Ba6Ir5O16 [Cmce, No. 64] was studied in r²SCAN, where its Ba 5d partial density of states at the Fermi level per eV per Ba atom equals 0.038, its Ir 5d partial density of states at the Fermi level per eV per Ir atom equals 0.75 and its O 2p partial density of states at the Fermi level per eV per O atom equals 0.19.
HfCo7 [P4/mmm, No. 123] was studied in r²SCAN, where its electron occupation of the 5d subshell per hafnium atom equals 3.4, its Hf 5d-band center vs. EF (occupied states) equals -3.26 eV, its electron occupation of the 3d subshell per cobalt atom equals 7.8 and its Co 3d-band center vs. EF (occupied states) equals -2.67 eV.
NiCuSb2 [P-3m1, No. 164] was studied in r²SCAN, where its ρ × λ (worst axis) equals 15.8 ×10⁻¹⁶ Ω m².
FeNi3P2 [Ibam, No. 72] was studied in r²SCAN, where its bulk modulus B0 equals 204 GPa.